First-principles data

MgTa3Fe8 (Cm), neutral Fe vacancy (site 2 of 4), 36-atom cell, from the pure elements | PBEsol (remark: doubtful: it relaxed to a cell whose proportions differ from the given one's by over 8%) | defect formation enthalpy ΔHf: 2.19 eV